HgSiSbAs (space group No. 24) / r²SCAN / density: 6.483 g/cm³ / mean distance to the nearest neighbour: 2.525 Å / lattice constant a: 6.084 Å / lattice constant b: 6.186 Å / lattice constant c: 11.58 Å / mean distance from the Hg site to its 4 nearest neighbours: 2.739 Å
Mo5Cr3 (space group P4/mmm) / r²SCAN / density: 9.346 g/cm³ / mean distance to the nearest neighbour: 2.617 Å / lattice constant a: 3.046 Å / lattice constant c: 12.18 Å / mean distance from the Mo site to its first shell of neighbours: 2.798 Å